compound	symmetry	system	theory	remark	result
β-Ga2O3	C2/m	C on O's site next to interstitial Li, charge 0, spin 1/2, on the O site with 4 Ga at a mean 2.01 Å, about C1 symmetry, nucleus: Ga with 5 O at 1.92 to 2.12 Å and 1 C at 2.23 Å, 2.23 Å from the atom with the most spin	DD-PBE0 on HSE06 geometries	this charge is never the stable one; the isotropic part lacks core polarization	Fermi contact term for ⁶⁹Ga 315 MHz; ⁶⁹Ga anisotropic hyperfine parameter b (A∥ = a + 2b) 28.7 MHz
Pt-Al compound PtAl<sub>2</sub>	Fm-3m, cubic	vacancy-mediated Bi diffusion, on the Al sublattice, in a pair with one Al vacancy	optB86b-vdW on r2SCAN geometries	not checked against measurements; activation energies built on it missed their lab check	barrier to long-range 3D migration 0.95 eV; E<sub>saddle</sub>,max (solute hops) − E<sub>min</sub> (solute–vacancy pair) 0.78 eV
HfSi2	Cmcm	free-standing 0.83 nm thick (110) film, 14 atomic layers, both faces Si-terminated and cut 0.38 Å above the next Si layer, 300 K, current along [001]	RPBE on rescaled r2SCAN geometries	not checked against measurements	ballistic conductance per unit width 4.67 G₀/nm; Sharvin conductance per unit area 0.433 ×10¹⁵ S/m²; ballistic conductance per unit area normalised by its bulk value 1.01; electrical conductivity normalized to the bulk value for the same constant relaxation time 0.655
α-quartz SiO<sub>2</sub>	-	Si-site Zr neighboring a vacancy on the Si sublattice, most favourable atomic arrangement for each defect charge	HSE06	the supercell may bias an open shell's anisotropy; depends on the cell's size; not checked against measurements	(0/-1) charge transition level above the VBM at -1.5% hydrostatic volume change 2.523 eV; (0/-1) charge transition level above the VBM at +1.5% hydrostatic volume change 2.510 eV; CTL (0/-1) referenced to the valence band edge, -2% in-plane biaxial strain on (001) 2.428 eV; ε(0/-1) − E<sub>VBM</sub> for the lowest-energy orientation under [100] uniaxial stress at -1% strain 2.384 eV; ε(0/-1) − E<sub>VBM</sub> for the lowest-energy orientation under [100] uniaxial stress at +1% strain 2.490 eV
polar orthorhombic (Pca21) Hf0.5Zr0.5O2 with Ce on 12.5% of the cation sites	-	(111) film at +2% biaxial strain, one quasi-random Hf14Zr14Ce4O64 cell, uniform polarization reversal with the polar and spacer layers swapping roles	r2SCAN	not checked against measurements	energy of the switched state relative to the initial state, with the dopant sites unchanged 5.7 meV per formula unit; spontaneous polarisation along c, taken as half the switched charge 41.0 μC/cm²
cubic BAs	F-43m, cubic	B-site Si neighboring B-site Si, most favourable atomic arrangement for each defect charge	HSE06	not checked against measurements	Ω<sub>rel</sub> at q = 0 25.7 Å³; lower bound over defect orientations of the formation energy change per unit tensile biaxial strain in the (001) plane, defect charge 0 -394 meV/%; largest (most positive or least negative) strain derivative of the formation energy among defect orientations, (001) biaxial tension, q = 0 -279 meV/%; strain derivative of the defect formation energy for uniaxial stress along [110] (tensile strain positive), charge state 0, minimum over defect orientations -197 meV/%; dE_f/dε for uniaxial stress ∥ [110] (ε > 0 in tension, q = 0, max. over orientations) -77 meV/%
Si2H6 adsorbed on Si-terminated Mo3Si(110) precovered with 3.0 CO per nm²	-	1.35 nm² cell	rev-vdW-DF2	an adsorbate has partly split	d(Si_ads–Mo_surf), shortest 2.56 Å; shortest adsorbate-surface Si-Si bond length 2.46 Å; d(H_ads–Mo_surf), shortest 1.84 Å; d(H_ads–Si_surf), shortest 1.75 Å; maximum Si-H bond length within the adsorbate 1.67 Å; Si–Si bond distance in the adsorbate 2.79 Å
(100) surface of Si<sub>0.5</sub>Ge<sub>0.5</sub> in the 2×1 reconstruction with one H at each end of every dimer	-	etch step (*Ge)(*Si)(*SiH)GeF + HF(g) → (*Ge)(*Si)GeF2 + *SiH2 (HF breaking the Ge-Si dimer bond), Ge site, starting neighbours F 1.77 Å, Si 2.40 Å, Si 2.46 Å, Ge 2.44 Å, the 2.46 Å bond breaks, 1.22 nm² surface cell	HSE06-D3(BJ)//r2SCAN+rVV10 with a ωB97M-V cluster correction	r2SCAN+rVV10 missed its lab check on barriers; one random arrangement of the alloy	activation energy E<sub>a</sub> with respect to the adsorbed reactant state 1.75 eV; transition-state energy minus the sum of the isolated reactant energies 1.24 eV; back-reaction barrier 2.01 eV
unmodified tantalum (110)	-	ordered monolayer of the thiol C12H10S (R-SH → RS* + ½ H2, R = biphenyl-4-yl), 2-molecule cell, 3.72 molecules/nm²	rev-vdW-DF2	this kind of calculation missed its lab check; a packing with broken molecules is lower, so the layer may not last	coating thickness t (highest atom of the surface before coating to highest atom of the monolayer, H ignored) 9.5 Å
a (100) superlattice of anatase TiO2 and ZrO2	-	2 and 2 cation planes in turn, stress-free, space group P2/c	r2SCAN+rVV10	not checked against measurements	effective number of neighbours coordinating zirconium 5.9; largest zirconium shift from the ideal position 0.06 Å; largest oxygen shift from the ideal position 0.12 Å
self-trapped holes (a peroxide at charge +2) in amorphous Ga-Zn oxide (Ga:Zn = 5:1)	-	on atoms within a few Å of an O site at the VBM, initial O–Ga bond lengths 1.82, 1.86 and 1.92 Å	HSE06 (relaxed in HSE06)	a learned potential made the glass; not checked against measurements, and a related check on crystals missed; one site in one model	(0/2+) level's depth below the conduction band minimum 2.65 eV; (+/2+) level's depth below the conduction band minimum 1.97 eV; (0/+) level's depth below the conduction band minimum 3.33 eV; (0/2+) level relative to the valence band maximum 0.86 eV; (+/2+) level relative to the valence band maximum 1.54 eV; (0/+) level relative to the valence band maximum 0.18 eV
silicon (100) surface in the 2×1 reconstruction with one iodine atom at each end of every dimer	-	etch step (*Si)2(*SiI)SiI + HF(g) → (*Si)2(*SiI)SiF + HI(g) (HF replacing I), periodic slab with a lateral area of 1.18 nm²	transition-state theory on r2SCAN+rVV10	this method missed its lab check on barriers; includes the strain of a crowded layer	log10 of the reaction rate per free site in s⁻¹ from the gas phase at 1 Torr and 25 °C -11.7; log10 of the reaction rate per free site in s⁻¹ from the gas phase at 1 Torr and 250 °C -5.5; log10 of the reaction rate per free site in s⁻¹ from the gas phase at 1 Torr and 600 °C -2.0; log₁₀ of the surface reaction rate constant k (s⁻¹) from the adsorbed state at 25 °C -6.6; log₁₀ of the surface reaction rate constant k (s⁻¹) from the adsorbed state at 250 °C 1.0
silicon nitride wet-etch step in which aqueous F⁻ with NH<sub>4</sub>⁺ breaks the Si-N bond of the model cluster Si(NHSiH<sub>3</sub>)<sub>2</sub>(NH<sub>2</sub>)-NHSiH<sub>3</sub>	-	microsolvated by 3 additional H2O, c(preassociated etchant) = 1 mol/L, associative path	PBE0-D3(BJ)/SMD//B3LYP-D4	this method missed its lab check	free energy of the Si–N bond-breaking transition state TS4 relative to the isolated reactants at 25 °C 33.1 kJ mol⁻¹; product-complex free energy at 25 °C, referenced to the free reactants -29.7 kJ mol⁻¹
Cl/Re(0001) (single adatom)	-	-	transition-state theory on PBEsol with r2SCAN+rVV10's prefactor	the same calculation in r2SCAN+rVV10 missed its lab check on barriers	single-path hopping rate in the most favourable direction at 25 °C 4e+07 s⁻¹; single-path hopping rate in the most favourable direction at 100 °C 4.2e+08 s⁻¹; single-path hopping rate in the most favourable direction at 250 °C 6.2e+09 s⁻¹; single-path hopping rate in the most favourable direction at 400 °C 2.8e+10 s⁻¹
transition state of the gas-phase protolysis NiCl2 + CH3C(O)OH → Ni(CH3C(O)O)Cl + HCl	-	triplet PES	ωB97X-D3(BJ)	-	length of the developing hydrogen–chlorine bond 1.45 Å; forming-bond H-Cl Mayer BO 0.64
nitrided SiO<sub>2</sub> film on a 4H-SiC(11-20) substrate	-	Si atom (bonded to 4 C at 1.88 to 1.91 Å; 4.5 Å from the defect's centre; 6.8 Å into the 4H-SiC from the interface) at interstitial H (charge +1; 4.8 Å into the 4H-SiC from the interface) in a stack	PBEsol ΔSCF on HSE06 geometries	atoms' shifts narrowly missed their lab check; one small model of the interface; the frozen core made Si's shifts 12% too large in test molecules	E<sub>B</sub>(Si 2p, with defect) − E<sub>B</sub>(Si 2p, same atom without defect) 0.35 eV; initial-state component of the Si 2p CLS vs. the same atom in the defect-free cell 0.36 eV; final-state contribution to the Si 2p core-level shift relative to the same atom without the defect -0.01 eV
titanium boride (TiB<sub>2</sub>)	P6/mmm, hexagonal	vacancy-mediated K diffusion, on the Ti sublattice, in a pair with one Ti vacancy	r2SCAN	this method missed its lab check; may not be converged with the cell's size	diffusion activation energy at constant vacancy concentration 5.37 eV
indium arsenide (InAs)	F-43m, cubic	pure shear stress on the (111) plane in the [1-10] direction	r2SCAN	-	linear-elastic shear modulus 22.6 GPa
amorphous In-Zn oxide (In:Zn = 1:3)	-	Zn atom (bonded to 3 O; to 4 O without the defect; 1.89 Å from the defect) at an O vacancy with one H 3.4 Å away (charge -1; as H on metal; the missing O was bonded to 4 Zn; the metals nearest to the vacant site are In at 1.8 Å, Zn at 1.9 Å, Zn at 1.9 Å, Zn at 2.7 Å and Zn at 3.1 Å)	r2SCAN	such values missed their lab check; a learned potential made the glass; it may ionize in a larger cell; metals trap two of the electrons, and in HSE06 such forms are almost never as stable as charge +1	⁶⁷Zn NMR quadrupolar coupling parameter C_Q 27.1 MHz; quadrupolar asymmetry parameter η<sub>Q</sub> 0.45
interstitial In near the interface of amorphous Al2O3 on amorphous InGaZn4O7	-	1.6 Å into the amorphous InGaZn4O7 from interface 2, bonded to 5 O at charge +3, bonded to 4 O + 1 Zn at charge +1	TASK	one site in one model; the glass itself may hold the carrier; includes a wider rearrangement of the stack; the defect moves or rebonds away from this site; not converged with the cell's size; its depth differs with its charge; the same calculation in HSE06 missed its lab check	E<sub>t</sub> − E<sub>v</sub> (+3/+1), a-InGaZn<sub>4</sub>O<sub>7</sub> 1.92 eV
hydroxyl-terminated bixbyite Y<sub>2</sub>O<sub>3</sub>(111) with 3.1 bridging OH groups per square nanometer	-	surface O atom (bonded to 3 Y, and to Ti of the adsorbate; 1.0 Å below the adsorbate-free surface's top heavy atom) beside the adsorbed product of the step O-H* + TiCl4 → O-TiCl3* + HCl, 0.52 nm⁻² coverage	PBEsol ΔSCF on r2SCAN+rVV10 geometries	its lab check passed, but had no case like this; the product may have lower forms	O 1s core-level binding energy (CLBE, from the surface's pre-adsorption vacuum level, aligned to one measured peak) 534.07 eV; binding energy offset of the oxygen 1s photoemission peak from the substrate's own peak 0.93 eV
a-In-Zn-O (cation ratio In:Zn = 1:2)	-	Zn atom (bonded to 4 O; 2.45 Å from the defect) at interstitial H (charge -1; as a hydroxyl; nearest metals Zn at 2.5 Å, Zn at 2.6 Å, Zn at 2.6 Å, In at 2.7 Å and In at 2.7 Å)	LAK on r2SCAN geometries	such values missed their lab check; a learned potential made the glass; it may ionize in a larger cell; metals trap two of the electrons, and in HSE06 such forms are almost never as stable as charge +1; includes a lasting rearrangement of the glass	⁶⁷Zn NMR quadrupolar coupling parameter C_Q 20.1 MHz
the aqueous cleavage of the Si-O bond of Si(OH)2F-OH by two HF	-	3 further explicit waters, etchant at 1 mol/L, its parts already together, associative path	LC-ωPBE-D3(BJ)/SMD//B3LYP-D4	this method missed its lab check	ΔG<sub>RC</sub> relative to isolated reactants (T = 25 °C) 20.4 kJ mol⁻¹; Gibbs energy change at 25 °C on going from the separated reactants to transition state 1 (Si-F formation accompanied by 4 H transfers) 46.7 kJ mol⁻¹; G(adduct intermediate) − G(separated reactants) at 25 °C 17.9 kJ mol⁻¹; ΔG‡(TS2) with respect to the separated reactants for Si–O bond scission at 25 °C 32.5 kJ mol⁻¹; product-complex free energy at 25 °C, referenced to the free reactants -2.1 kJ mol⁻¹
bare w-ZnO(10-10)	-	surface O atom (bonded to 2 Zn, and to W of the adsorbate; 0.3 Å above the adsorbate-free surface's top heavy atom) beside the adsorbed product of the step WF6 → WF5* + F*, 0.75 nm⁻² coverage	HSE06 ΔSCF on r2SCAN+rVV10 geometries	its lab check passed, but had no case like this; the product may have lower forms; less sure, as electrons probably drifted into a level that the hole pulls down	O 1s core-level binding energy (CLBE, from the surface's pre-adsorption vacuum level, aligned to one measured peak) 537.25 eV; binding energy offset of the oxygen 1s photoemission peak from the substrate's own peak 1.88 eV